Simulation summary

Calculations on SiF3CH3(ads) → SiF2CH3(ads) + F(ads) on the Ir(111) surface with optB88-vdW//rev-vdW-DF2 (remark: not checked against measurements) yield a reaction energy (each species adsorbed separately) of 0.72 eV.
With r2SCAN+rVV10, we obtain for the reaction C2H5* → H* + C2H4(g) (β-hydride elimination; the group's β H atom goes to the Si atom that bore the alkyl) at the two atoms of one dimer (Si-C2H5 and Si-H) on otherwise H-covered Si(001)-2×1 (2.36 nm² cell) (remark: not checked against measurements) a reaction energy (to the separated products) of 1.66 eV, a reaction energy (to the adsorbed products, before desorption) of 1.53 eV and a desorption energy of the gaseous product of 0.13 eV.
With HSE06-D3(BJ)//r2SCAN+rVV10, we obtain for the reaction SiH2CH3* → SiH* + CH4(g) (elimination from an adsorbed fragment; the group's CH3 leaves with one of its own H atoms) at the two atoms of one dimer (Ge-SiH2CH3 and Ge-H) on otherwise H-terminated Si(001)-(2×1) (2.36 nm² surface cell) (remark: not checked against measurements) a reaction energy (to the separated products) of 1.73 eV, a reaction energy (to the adsorbed products, before desorption) of 1.58 eV and a desorption energy of the gaseous product of 0.15 eV.
Calculations on the reaction Ru(tmm)(CO)3 → C7H5O3Ru* + H* (by C-H scission; Ru(tmm)(CO)3 = tricarbonyl(trimethylenemethane)ruthenium) at a full inhibitor layer of pyridine (bound by pyridine → C5H4N* + ½ H2; 4.7 per nm²) on W(110) (clean surface) (1.48 nm² supercell) with rev-vdW-DF2//r2SCAN+rVV10 (remark: not checked against measurements; the inhibitors move aside, over an unknown barrier) yield a reaction energy (from the separated reactants to the adsorbed products) of 1.42 eV.
With r2SCAN+rVV10, we obtain for the reaction HfCp(NMe2)3 → Hf(C5H5)(NMe2)2* + NMe2* (HfCp(NMe2)3 = (cyclopentadienyl)tris(dimethylamido)hafnium) at a full inhibitor layer of 2,2,6,6-tetramethyl-3,5-heptanedione (enol) (bound by Hthd → C11H19O2* + ½ H2; 1.3 per nm²) on Cu(111) (clean surface) (1.48 nm² supercell) (remark: not checked against measurements; the inhibitors move aside, over an unknown barrier) a reaction energy (from the separated reactants to the adsorbed products) of 0.84 eV.
Calculations on dissociation of adsorbed N(CH3)2 into adsorbed CH3NCH2 and an adsorbed H atom on Al-terminated γ-TiAl(110) with r2SCAN+rVV10//rev-vdW-DF2 (remark: not checked against measurements; the slab's lower magnetic state isn't used) yield a reaction energy (each species adsorbed separately) of 0.04 eV.
Calculations on the reaction BH3(g) → BH2* + H* (dissociative adsorption) at the two atoms of one dimer (bare Ge and bare Ge) on otherwise H-terminated Ge(001)-(2×1) (2.56 nm² surface cell) with r2SCAN+rVV10 (remark: not checked against measurements; other bonds change too) yield a reaction energy (from the separated reactants to the product) of -1.76 eV.
Calculations on the reaction O-[C5H13O2Si]* + Hf(NEtMe)4 → O-Hf(NEtMe)3* + [C5H13O2Si]NEtMe* (Hf(NEtMe)4 = tetrakis(ethylmethylamido)hafnium) at a full inhibitor layer of trimethoxy(propyl)silane (bound by Si(nPr)(OMe)3 + H* → SiC5H13O2* + CH4O; 2.5 per nm²), less one molecule per cell, on amorphous HfO2 surface with an OH density of 6.7 nm⁻² (1.19 nm² supercell) with HSE06-D3(BJ)//r2SCAN+rVV10 (remark: not checked against measurements; one patch of a glass that a learned potential made; other bonds change too) yield a reaction energy (from the separated reactants to the adsorbed products) of -0.29 eV.
With rev-vdW-DF2, we obtain for the reaction C2* → 2 C* on Ru(0001) (remark: not checked against measurements) a reaction energy (each species adsorbed separately) of -0.74 eV.
Calculations on the reaction AlCpCl2* → AlCl2* + (Cp)* on Al/Ni-terminated NiAl(110) with r2SCAN+rVV10//rev-vdW-DF2 (remark: this method puts whole depositions too far uphill) yield a reaction energy (each species adsorbed separately) of -0.24 eV.
With r2SCAN+rVV10//rev-vdW-DF2, we obtain for CNH(a) → NH(a) + C(a), CoAl(110), Al/Co termination (remark: not checked against measurements; the slab's lower magnetic state isn't used) a reaction energy (each species adsorbed separately) of -0.24 eV.
Calculations on the reaction N-H* + Si3H8 → N-SiH2(SiH3)* + SiH4 on amorphous Si2N2O (1.7 NH2/nm², 3.4 OH/nm², 3.4 NH/nm²) (1.18 nm² supercell) with rev-vdW-DF2//r2SCAN+rVV10 (remark: not checked against measurements; its edge-sharing tetrahedra may be unusually reactive; one patch of a glass that a learned potential made; the slab has a lower form) yield a reaction energy (from the separated reactants to the adsorbed products) of -0.68 eV, a reaction energy (from the separated reactants to the separated products) of -0.42 eV and a desorption energy of the gaseous product of 0.26 eV.
With r2SCAN+rVV10//rev-vdW-DF2, we obtain for the reaction HF* → F* + H* on Al-terminated θ-CuAl2(001) precovered with 10.9 F per nm² (surface cell area 1.46 nm²) (remark: not checked against measurements; the surface itself rearranges; the layer rearranges into a lower form than its reference; the layer has a lower arrangement that the search missed; the search may have missed a lower arrangement of the layer; may include a further rebuilding of the surface) a reaction energy (each species adsorbed separately) of -2.74 eV.
Calculations on the surface step Rh(C2H4)(acac)* → Rh(C2H4)* + acac* on the Rh(111) surface (acac: acetylacetonate) with r2SCAN+rVV10//rev-vdW-DF2 (remark: this method puts whole depositions too far uphill; the slab's lower magnetic state isn't used) yield a reaction energy (each species adsorbed separately) of 0.08 eV.
Calculations on the elementary step RhF* → Rh* + F* on the (110) surface of RhAl with mixed Al/Rh termination with optB88-vdW//rev-vdW-DF2 (remark: this method puts whole depositions too far uphill) yield a reaction energy (each species adsorbed separately) of -0.63 eV.
Calculations on the reaction Si-H + HF → Si-F + H2 of one molecule with one Si-H bond in amorphous Si46N32C26H28 (SiCN:H, [H] = 21 at.%) (site-averaged over 3 representative bonds) with r2SCAN+rVV10 (remark: this method missed its lab check on reaction energies; the glass is a bond-switching model; this glass's gap and easiest reactions may be those of defects) yield a reaction energy (from the free gas and the empty glass, with the by-product removed to the gas, negative if favourable) of -1.53 eV.